[r²SCAN+rVV10] Fm-3m NaF(100) on Fm-3m CaTe(100): work of separation (WoS) = 0.517 J/m², shortest interatomic distance across the interface = 2.38 Å, interface dipole Δ = -1.97 eV
[r²SCAN+rVV10] Pca21 ZrO2(210) on P63mc GaN(11-20): work of separation (WoS) = 1.59 J/m², shortest interatomic distance across the interface = 1.91 Å, interface dipole Δ = -0.517 eV
[r²SCAN+rVV10] Fm-3m RbI(110) on Pnma BaI2(100), fit 2: work of separation (WoS) = 0.289 J/m², shortest interatomic distance across the interface = 3.57 Å, interface dipole Δ = -1.04 eV
[r²SCAN+rVV10] Pm-3m KMgF3(100) on I41/a SrMoO4(001): work of separation (WoS) = 0.929 J/m², shortest interatomic distance across the interface = 2.16 Å, interface dipole Δ = 0.490 eV
[r²SCAN+rVV10] orthorhombic SrZrO₃(010) deposited on monoclinic Al₂O₃(100): work of separation (WoS) = 2.01 J/m², shortest interatomic distance across the interface = 1.93 Å, interface dipole Δ = -1.25 eV
[r²SCAN+rVV10] Pa-3 PdAs2(100) on Pm-3m BaSnO3(110), fit 3 (remark: this method failed a lab check: work of separation): work of separation (WoS) = 1.11 J/m²
[r²SCAN+rVV10] cubic Si(110) deposited on perovskite LaRhO₃(100): work of separation (WoS) = 3.18 J/m², shortest interatomic distance across the interface = 1.68 Å, interface dipole Δ = 1.09 eV
[r²SCAN+rVV10] orthorhombic Au₂O₃(010) deposited on orthorhombic BaNb₂O₆(010): work of separation (WoS) = 1.30 J/m², shortest interatomic distance across the interface = 1.97 Å, interface dipole Δ = 1.33 eV
[r²SCAN+rVV10] TiO₂(100) (P4₂/mnm) deposited on tetragonal ZnF₂(100), coincidence cell 3: work of separation (WoS) = 1.32 J/m², shortest interatomic distance across the interface = 1.86 Å, interface dipole Δ = -0.00525 eV
[r²SCAN+rVV10] orthorhombic Mg₂SiO₄(010) deposited on rhombohedral Al₂O₃(011̄2): work of separation (WoS) = 2.11 J/m², shortest interatomic distance across the interface = 1.81 Å, interface dipole Δ = -0.0524 eV
[r²SCAN+rVV10] cubic Li₂S(110) deposited on pyroxene-type BiGaO₃(001): work of separation (WoS) = 1.05 J/m², shortest interatomic distance across the interface = 1.88 Å, interface dipole Δ = -0.583 eV
[r²SCAN+rVV10] cubic Ca(111) deposited on monoclinic Ni₃Sn₄(201̄): work of separation (WoS) = 2.30 J/m², shortest interatomic distance across the interface = 2.69 Å, CPD = -1.40 eV